DFT results

monoclinic Pt₅Se₄(001) on cubic perovskite KMgH₃(110) by r²SCAN+rVV10 (remark: this method failed a lab check: work of separation) => W_sep 1.15 J/m^2
tetragonal Mo₅Si₃(100) on tetragonal Ti₅Si₄(001) by r²SCAN+rVV10 => W_sep 4.69 J/m^2, minimum interfacial distance 2.49 Å, ΔΦ (Mo₅Si₃ relative to Ti₅Si₄) 0.21 eV
I-42d CuAlSe2(110) on Fm-3m K2PdCl6(110) by r²SCAN+rVV10 => W_sep 0.59 J/m^2, minimum interfacial distance 2.14 Å, potential step due to the interface dipole -1.07 eV
trigonal La₂O₃(0001) on cubic TlBr(110) by r²SCAN+rVV10 => W_sep 0.51 J/m^2, minimum interfacial distance 2.53 Å, potential step due to the interface dipole -0.27 eV
Sb(0001) coating on B-type pentoxide-type Ta₂O₅(111) by r²SCAN+rVV10 => interfacial separation 2.45 Å
TaIr₃ on a ZnTe(001) substrate by r²SCAN => interfacial energy σ 1.25 J/m^2
TiPt₈ on an AlN(0001) substrate by r²SCAN => interfacial energy σ 1.79 J/m^2
CoAl(110) on Ta-ended Ta2N(0001) (ε-Fe2N structure) by r²SCAN+rVV10 => W_sep 4.88 J/m^2, work of adhesion (capped at twice the metal surface energy) 4.88 J/m^2, interfacial separation 2.22 Å
zinc monoxide (ZnO) in P6₃mc, #186 by dielectric-dependent hybrid r²SCAN => calculated band gap with SOC 3.38 eV [experimental value: ZnO (wurtzite, P63mc): band gap 3.2 eV]
cubic CdS(110) on cubic CuI(110) by r²SCAN+rVV10 => W_sep 0.85 J/m^2, minimum distance across the interface 2.22 Å, interface dipole barrier 0.09 eV
hexagonal YCu₅(101̄0) on orthorhombic KO(111) by r²SCAN+rVV10 => minimum interfacial distance 2.03 Å, potential step due to the interface dipole 2.90 eV
orthorhombic YF₃(101) on orthorhombic Ag₂BaSnSe₄(001) by r²SCAN+rVV10 => W_sep 0.41 J/m^2, minimum interfacial distance 2.52 Å, potential step due to the interface dipole -0.50 eV
cubic CdS(110) on ferroelectric orthorhombic HfO₂(110) by r²SCAN+rVV10 => W_sep 0.97 J/m^2, minimum interfacial distance 2.17 Å, potential step due to the interface dipole 0.95 eV
F-43m CdS(110) on P21/c As2Se3(010) by r²SCAN+rVV10 => W_sep 0.37 J/m^2, minimum interfacial distance 3.26 Å, potential step due to the interface dipole 0.46 eV
chalcopyrite MgGeP₂(100) grown on tetragonal MgSiAs₂(100), fit 2 by r²SCAN+rVV10 with HSE06 band edges (remark: not checked against measurements) => valence band discontinuity ΔE_v (positive if higher in MgGeP₂) -0.28 eV, conduction band discontinuity ΔE_c (positive if higher in MgGeP₂) 0.05 eV
Fd-3m PrMg2(110) on F-43m CdSe(110) by r²SCAN+rVV10 => minimum interfacial distance 2.76 Å, potential step due to the interface dipole -1.25 eV
β-Ta₂N(0001)/cubic SrN₂O₆(111) stack by r²SCAN+rVV10 with HSE06 band edges (remark: this method failed a lab check: a barrier's change between two metals on one substrate) => φ_Bn 0.86 eV, φ_Bp 4.92 eV
tetragonal AlInAs₂(100) [zincblende (110)] grown on tetragonal AgInS₂(110), fit 2 by HSE06 (remark: not checked against measurements) => valence band discontinuity ΔE_v (positive if higher in AlInAs₂) 0.94 eV, conduction band discontinuity ΔE_c (positive if higher in AlInAs₂) 0.89 eV
Ga(010)/GaSe monolayer contact by r²SCAN+rVV10 with HSE06 band edges (remark: this method failed a lab check: a barrier's change between two contacts, against spectra) => φ_Bn 1.026 eV, φ_Bp 1.962 eV
cubic FeCo(110) on InSe(0001) (P6̄m2) by r²SCAN+rVV10 (remark: this method failed a lab check: work of separation) => W_sep 1.11 J/m^2
Ti(0001)/4H-SiC(0001) contact with B substituted for Si at the interface, 3.05×10¹⁴ per cm² by HSE06 (remark: the reference site may not be converged; a lone dopant may differ; an idealized interface; the same calculation in r2SCAN failed its lab check on Si and Ge) => E_interface − E_bulk(4H-SiC) of the dopant -2.33 eV
Hf₃Rh₅ on a GaSb(100) substrate by r²SCAN => interfacial energy σ 0.63 J/m^2
D0a Cu₃Al(100) on orthorhombic SrCaSi(100) by r²SCAN+rVV10 (remark: this method failed a lab check: work of separation) => W_sep 1.28 J/m^2
a-Hf₀.₈Pr₀.₂O₁.₆₃N₀.₁₈ gate dielectric on AlGaAs₂ by dielectric-dependent PBE0 (remark: a learned potential made the glass; this method failed its lab check; 4f levels left out) => calculated energy gap of the insulator 5.193 eV